Calculated properties

When a surface Hf atom (bonded to 6 O, and to C of the adsorbate; 1.6 Å below the adsorbate-free surface's top heavy atom) beside intact adsorbed AlEt3 on hydroxylated monoclinic HfO2(-111), with 2.3 terminal OH and 2.3 bridging OH per nm² (coverage 0.76 per nm²) is calculated with r2SCAN ΔSCF on r2SCAN+rVV10 geometries (remark: its lab check passed, but had no case like this; its calibration, in a metal, may not carry over; a bond of the surface opens; less sure for a transition metal in a compound), the Hf 4f7/2 core ionization energy (relative to the vacuum level of the surface with no adsorbate, calibrated using one experimental peak) is 21.35 eV.